{"compound": "orthorhombic HfTiGe2", "space_group": "Pmma", "method": "MACE-MPA-0 (machine-learned potential)", "remark": "doubtful", "shear modulus (Hill average) [GPa]": 29.30, "Young's modulus (Hill average) [GPa]": 81.70, "Poisson's ratio (Hill average)": 0.394}
{"compound": "face-centered cubic cobalt (110) surface", "system": "thickness t = 5.0 Å", "method": "DFT (PBE)", "density of states at the Fermi level [states/eV per atom]": 1.160, "spin polarisation near the Fermi level [%]": -70.08, "largest spin moment on one atom [μB]": 1.863}